| Compound | Space group | System | Theory | Remark | Result |
|---|---|---|---|---|---|
| Si(100)-(2×1), with one H on each dimer atom versus amorphous SiO2 with 4.1 OH per nm² | - | initial uptake of HfCl4 with no inhibitor, precursor at 10 Pa | transition-state theory on ωB97M-V//r²SCAN+rVV10 (no better than guessing on published processes) | r2SCAN+rVV10 missed its lab check on sticking probabilities; first steps on ideal surfaces, not a film's selectivity; one patch of a glass that a learned potential made; the limits are for a further step that takes 1 s or no time; the slab has a lower form; this approach missed its lab check on selectivity | decadic logarithm of the rate of uptake on H-terminated Si normalised to that on SiO2 (lower bound, 150 °C) -20.3; decadic logarithm of the rate of uptake on H-terminated Si normalised to that on SiO2 (lower bound, 250 °C) -17.3; decadic logarithm of the rate of uptake on H-terminated Si normalised to that on SiO2 (lower bound, 350 °C) -15.1; upper bound on log10 of the ratio of the uptake rate on H-terminated Si to that on SiO2 at 150 °C -13.4; upper bound on log10 of the ratio of the uptake rate on H-terminated Si to that on SiO2 at 250 °C -11.7; upper bound on log10 of the ratio of the uptake rate on H-terminated Si to that on SiO2 at 350 °C -10.5 |
| (101) surface of α-cristobalite SiO2 with 4.9 Q³ silanols/nm² | - | band of the rock of CH3 bonded to N (mixed with the bend of CH bonded to two C and Hf; the 3rd highest in wavenumber of 3 such; 4 modes per cell) at the reacting site after the step O-H* + HfCp(NMe2)3 → O-Hf(C5H5)(NMe2)2* + HNMe2, lateral cell size 1.6 nm² | r²SCAN+rVV10 | such values missed their lab check in r2SCAN+rVV10; the product may have lower forms | harmonic wavenumber of the lowest mode in the band 1071 cm^-1; harmonic wavenumber of the highest mode in the band 1105 cm^-1 |
| amorphous phase of In-Ga-Zn-O with 1:1:2 cation stoichiometry | - | O atom (bonded to 1 In, 1 Ga and 2 Zn at 1.92 to 2.12 Å), pristine, quenched model 2 | HSE06 on r²SCAN geometries | such values missed their lab check; a learned potential made the glass | oxygen-17 quadrupolar coupling C_Q -2.19 MHz |
| gas-phase dissociative electron attachment e⁻ + IrMeF → IrMe⁻ + F | - | - | B2GP-PLYP-D3(BJ)//ωB97X-D3(BJ) | not checked against measurements; a ground state's spin is unsure; spin-contaminated | thermochemical reaction threshold ΔE(0 K) 2.96 eV |
| bare Rh(111) | - | Ta atom (bonded to 5 F, and to Rh of the surface) of intact adsorbed TaF5, coverage 1.01 per nm² | r²SCAN ΔSCF on r²SCAN+rVV10 geometries | not checked against measurements; less sure for a transition metal in a compound | Ta 4f7/2 binding energy shift relative to Ta bonded to 5 F in gas-phase TaF5, with the work function of the adsorbate-free surface added -4.75 eV; Ta 4f7/2 BE shift due to initial-state effects, relative to Ta with bonds to 5 F in TaF5 vapor, with the adsorbate-free surface's WF added -1.00 eV; relaxation contribution to the Ta 4f7/2 chemical shift relative to Ta bonded to 5 F in the free TaF5 molecule, after addition of the adsorbate-free substrate's work function -3.75 eV |
| Ga-doped wurtzite Al0.75Sc0.25N with Ga on 16.7% of cation sites | - | (0001) film, in-plane biaxial strain +2%, a single quasi-random Al28Sc12Ga8N48 configuration | r²SCAN+rVV10 | - | average QTAIM atomic charge of Al 2.49 e; average QTAIM atomic charge of Ga 1.64 e; average QTAIM atomic charge of Sc 1.90 e; average QTAIM atomic charge of N -2.20 e |
| amorphous Si2N2O with 1.7 NH2, 3.4 OH and 3.4 NH per nm² | - | recoil ejection of NH2 from the surface, center-of-mass impulse on NH2 along the outward normal, with its N atom 0.66 Å below the highest atom and 1 N-Si bond to the substrate, cell area 1.18 nm², T = 0 K | r²SCAN | not checked against measurements; a learned potential made the glass | rigid separation energy of neutral NH2 from the surface (no atoms relaxed) 4.97 eV |
| a-SiO2 (1 OH per 6 Si, Si36O75H6 supercell) | - | one CO molecule, at the bottleneck of one simulation cell, centered 2.35 Å from the nearest atom of the unperturbed glass, shortest guest–host contact C···O 2.55 Å | PBE0-D3(BJ) on r²SCAN+rVV10 geometries | not checked against measurements; the glass is a bond-switching model; one of the path's saddles is unconfirmed, so the barrier may be too low | activation energy of permeability (peak of the lowest-barrier path across the glass, gas-phase reference) 0.30 eV; activation energy for diffusion, from the most stable site to the top of the easiest path through the glass 0.66 eV |
| ScAuGe | No. 186 | cell and coordinates from the r²SCAN meta-GGA | HSE | its Fermi surface is small, so slight doping could change this greatly | average carrier speed at the Fermi level 4.87 ×10⁵ m/s |
| gold cluster containing 5 atoms, supported on titanium(0001) | - | lowest-energy geometry found, no chemical reaction with the support | RPBE | the same calculation in r2SCAN+rVV10 missed its lab check; the slab's magnetism may be an artefact | binding energy per atom relative to isolated adatoms (positive = bound) -0.04 eV; E_(N−1) + E1 − EN (adsorbed clusters and isolated adatom) -0.25 eV; ΔE per atom relative to bulk metal -1.14 eV; average energy per atom needed to remove all atoms of the cluster from the surface to vacuum as free atoms 3.60 eV; E_frag (3 + 2 atoms, fragments adsorbed) -0.11 eV |
| pristine W(110) | - | intact adsorbed HfBr4, adsorption density 0.88 nm⁻² | r²SCAN on r²SCAN+rVV10 geometries | at best metastable, as a reacted form is lower | post-adsorption work function φ 4.42 eV |
| gas-phase dissociation Si(OH)(OMe)3⁺ → Si(OMe)3⁺ + OH | - | - | ωB97M-V//ωB97X-D3(BJ) | not checked against measurements | reaction energy for dissociation at 0 K 2.20 eV |
| Cu(NH3)(H2O)4²⁺ (aq) | - | square pyramidal, doublet | B3LYP-D4/C-PCM with no outer waters | - | d(O–H) of the most positively charged hydrogen 0.972 Å; vibrational ZPE 361.2 kJ/mol; coordination number of the Cu center 5 |
| reaction Ni(Cp)* → Ni* + (Cp)* on Ni/Si-terminated NiSi(111) | - | - | harmonic transition-state theory on r²SCAN+rVV10//rev-vdW-DF2 | the same calculation in rev-vdW-DF2 missed its lab check on barriers | log10(kf/s⁻¹) at 200 °C 1.3; log10(kf/s⁻¹) at 300 °C 3.3; log10(kf/s⁻¹) at 400 °C 4.7; log10 of the reverse rate constant in s⁻¹ at 300 °C, per site at unit coverages 1.3 |
| gas-phase reaction tmeda → CH3N(CH3)CHCH2 + HN(CH3)2 | - | tmeda: tetramethylethylenediamine | r²SCAN+rVV10//PBE0-D3(BJ) | the same calculation in ωB97M-V missed its lab check on main-group barriers | single-step activation enthalpy at 298 K 249.7 kJ/mol |
| one Ag atom filling a single Pt vacancy 4.0 Å beneath the Si-terminated (011) facet of PtSi | - | b < a < c setting | RPBE on rescaled rev-vdW-DF2 geometries | the same calculation in rev-vdW-DF2 missed its lab check on pure metals | substitution energy of Ag for Pt relative to bulk Ag and bulk Pt 2.20 eV |
| GaN (gallium(III) nitride) | - | Mo at the Ga position (Mo_Ga), defect charge +3, conc. 1E20 cm-3, w/o free-carrier scattering, directional avg. | HSE06 (partly with r²SCAN force constants) + T-matrix and Boltzmann transport | the same calculation in r2SCAN missed its lab check on dopants that give free carriers; the defect's scattering is probably a little low; from a small supercell, whose images affect the defect strongly | phonon heat conductivity at a temperature of 200 K 192 W/m·K; phonon heat conductivity at a temperature of 400 K 93.1 W/m·K; phonon heat conductivity at a temperature of 600 K 64.1 W/m·K |
| otherwise H-covered Si(110) | - | band of the bend of SiH bonded to three Si (4 modes per cell) at the reacting site before the step Cl* + H* → HCl(g) (at two bonded surface atoms (Si-Cl and Ge-H)), 1.3 nm² cell | rev-vdW-DF2 | - | intensity-weighted centroid of the harmonic frequencies 603 cm^-1 |
| the gas-phase dissociation CrO2F2⁺ → CrO2F + F⁺ | - | - | ωB97M-V//ωB97X-D3(BJ) | not checked against measurements; unsure, as CCSD(T) disagrees; the double hybrid and the other functionals disagree; spin-contaminated | reaction energy for dissociation at 0 K 9.05 eV |
| V-doped t-HfO2 (P42/nmc) with 12.5% of cation sites substituted and 3.12% of cation sites vacant for charge compensation | - | σ = 0, single SQS configuration, Hf27V4O64 | GGA-PBEsol | the same calculation in r2SCAN+rVV10 missed its lab check; the tetragonal cell is distorted, and is tetragonal only on average | relative energy (polar Pca2_1 phase = 0) -13.6 meV per formula unit |
| amorphous In-Zn-O with In:Zn = 1:5 | - | O atom (bonded to 4 Zn; 3.90 Å from the defect) at an O vacancy (charge +2; the missing O was bonded to 4 Zn; nearest metals Zn at 1.7 Å, Zn at 2.1 Å, Zn at 2.9 Å, Zn at 2.9 Å and Zn at 3.0 Å) | HSE06 on r²SCAN geometries | such values missed their lab check; a learned potential made the glass | oxygen-17 quadrupolar coupling C_Q 2.01 MHz |
| amorphous phase of Hf2Si2O5N2 | - | reaction Si-N + NH3 → Si-NH2 + H-N of one molecule with one Si-N bond, single bond of length 1.78 Å chosen for a low saddle-point energy, nearest neighbours 2 O and 2 N for the attacked Si, 1 Si and 3 Hf for the leaving N, angles to the bond at the latter 98°, 112° and 136° | r²SCAN+rVV10 | this method missed its lab check on reaction energies; a learned potential made the glass; other bonds change too; the search is unsure in glasses with a metal | ΔrG at 25 °C and gas partial pressures of 1 bar each 0.11 eV; ΔrG at 400 °C and gas partial pressures of 1 bar each 0.74 eV; ΔrG at 900 °C and gas partial pressures of 1 bar each 1.54 eV |
| amorphous indium zinc oxide (1:2 In:Zn) with one O replaced by N | - | on a fourfold-coordinated O site with Zn (2.02, 2.04 Å) and In (2.09, 2.16 Å) neighbors in the defect-free host | HSE | a learned potential made the glass; not checked against measurements, and a related check on crystals missed; a single hole may be bound too weakly; one site in one model | defect correlation energy U_eff -0.17 eV |
| zinc blende SiGe | - | Sn at the Ge position (Sn_Ge), ordered alloy, charge state 0 | r²SCAN | such values missed their lab check; metastable, as the same atoms form a lower defect; one k-point can split like atoms by about 0.3 eV | initial-state EB(defective) − EB(pristine) for Ge 2p, averaged over 11 atoms 4.0 Å from the defect center -0.01 eV |